First-principles data

| Compound | Space group | Method | Remark | Average v$_{F}$ [10⁵ m/s] |
|---|---|---|---|---|
| HfNbN2 | P4/mmm | PBE | doubtful | 8.291 |
| Au3In | Pm-3m | PBEsol+SOC | doubtful | 11.19 |